## spinel zinc indate [Fd-3m], (100) surface, terminated by half a layer of Zn over In2O4, from the bulk band edges
HSE06 hybrid DFT results
electron affinity: 3.99 eV